DFT results

1. amorphous HfO2 film surface with an areal OH density of 6.7/nm², reaction [C4H9S]* + LaCp3 → C5H5* + [C4H9S]La(C5H5)2 (LaCp3 = tris(cyclopentadienyl)lanthanum) at a full inhibitor layer of butanethiol (bound by BuSH + OH* → C4H9S* + H2O; 3.3 per nm²), less one molecule per cell,, 1.19 nm² cell, gas at 10 Pa: transition-state theory on ωB97M-V//r2SCAN+rVV10 (remark: not checked against measurements; no saddle was found; one patch of a glass that a learned potential made; the products lie above the transition state; with estimated vibrations) log10 of the net rate per site in s⁻¹ at 150 °C, ignoring competing reactions -24.7, log10 of the net rate per site in s⁻¹ at 250 °C, ignoring competing reactions -16.0, log10 of the net rate per site in s⁻¹ at 350 °C, ignoring competing reactions -11.8